Simulation summary

CaPt₃B (P-6m2, hexagonal), neutral vacant Pt site (Va_Pt), 30-atom cell
functional: PBEsol
density of states N(E) averaged over approximately E_F ± 0.4 eV: 0.232 states/eV per atom

LaAl (Cmcm), Cd substituting for Al (4-fold site), 6.25% Cd
functional: r²SCAN-L
density of states N(E) averaged over approximately E_F ± 0.4 eV: 0.692 states/eV per atom

NbCu₄ (I4/m, tetragonal)
functional: HSE06
density of states N(E) averaged over approximately E_F ± 0.4 eV: 0.466 states/eV per atom

B1 cadmium selenide, Ge incorporated on the Se sublattice (Ge_Se), 1 in 16
functional: r2SCAN
remark: doubtful: the average over energy may be far from the value at the Fermi level itself, and can even change the other way
density of states N(E) averaged over approximately E_F ± 0.4 eV: 0.271 states/eV per atom

Hf₃Co₇Ni₂ (C2/m, monoclinic)
functional: r2SCAN
density of states N(E) averaged over approximately E_F ± 0.4 eV: 0.806 states/eV per atom
spin polarisation near the Fermi level: -41.10 %
maximum spin magnetic moment on a single atom: 1.537 μB

TaRuP (Pnma, orthorhombic), Fe incorporated on the Ru sublattice (Fe_Ru), 1 in 8
functional: PBEsol
density of states N(E) averaged over approximately E_F ± 0.4 eV: 0.366 states/eV per atom

Ti₄Co₇Ge₆ (Im-3m, cubic)
functional: TM
density of states N(E) averaged over approximately E_F ± 0.4 eV: 0.785 states/eV per atom

Ba₂La₄Sb₃O₂ (I4/mmm, tetragonal), neutral O interstitial (Oᵢ), 33-atom cell
functional: PBEsol
density of states N(E) averaged over approximately E_F ± 0.4 eV: 0.359 states/eV per atom

NbSn₃S₈ (P3m1, trigonal)
functional: rev-vdW-DF2
density of states N(E) averaged over approximately E_F ± 0.4 eV: 0.206 states/eV per atom

inverse Heusler Fe₂CoGe, Ru incorporated on the Ge sublattice (Ru_Ge), 1 in 8
functional: r2SCAN
density of states N(E) averaged over approximately E_F ± 0.4 eV: 0.623 states/eV per atom
spin polarisation near the Fermi level: -31.94 %
maximum spin magnetic moment on a single atom: 2.875 μB

Ag₂CuAl (P4mm, tetragonal), Sn incorporated on the Al sublattice (Sn_Al), 1 in 8
functional: HSE06
density of states N(E) averaged over approximately E_F ± 0.4 eV: 0.213 states/eV per atom

Zr₄WZn₃ (P4/mmm, tetragonal), Al incorporated on the Zn sublattice (Al_Zn) (next to 1 W, 5 Zn and 8 Zr), 1 in 12
functional: PBEsol
density of states N(E) averaged over approximately E_F ± 0.4 eV: 0.671 states/eV per atom

ordered Sn₀.₄Si₀.₁Ge₀.₅ (Cm, monoclinic)
functional: optB88-vdW
density of states N(E) averaged over approximately E_F ± 0.4 eV: 0.080 states/eV per atom

Rh₄CoAl₅ (P4/mmm, tetragonal)
functional: PBEsol
density of states N(E) averaged over approximately E_F ± 0.4 eV: 0.318 states/eV per atom
spin polarisation near the Fermi level: 5.47 %
maximum spin magnetic moment on a single atom: 0.339 μB

Pd₈GaTe₂ (P-1, triclinic)
functional: PBEsol
remark: doubtful: it relaxed to a cell whose proportions differ from the given one's by over 8%
density of states N(E) averaged over approximately E_F ± 0.4 eV: 0.422 states/eV per atom
Hill-averaged shear modulus G_H: 29.66 GPa
Young's modulus E in the Hill approximation: 83.72 GPa
Voigt-Reuss-Hill Poisson ratio ν_VRH: 0.411
speed of sound (longitudinal, polycrystalline): 4.239 km s⁻¹
aggregate shear-wave velocity V_S: 1.644 km s⁻¹

Y₃Pt₂Ni (P2₁/m, monoclinic), neutral vacant Pt site (Va_Pt) (next to 2 Ni and 7 Y), 24-atom cell
functional: PBEsol
density of states N(E) averaged over approximately E_F ± 0.4 eV: 0.684 states/eV per atom